Computed values

According to r²SCAN+rVV10, a single Ar atom on free-standing monolayer 1H-WSe2 with two Se vacancies, one per face, as close together as possible (translocation transition state) (remark: bonds of the sheet break open; new bonds form within the sheet; within the noise) has an imaginary frequency along the reaction coordinate with the sheet fixed of 52 cm-1.